First-principles data

Task: estimate the r²SCAN result for Np-237 Moessbauer spectrometry of KNpF6 in No. 163.
Answer: isomeric shift of Np referred to NpAl2 -39 mm/s

Task: estimate the r²SCAN result for the 237Np Mössbauer spectrum of Na2NpGeO6 in P42/m.
Answer: isomeric shift of Np referred to NpAl2 -58 mm/s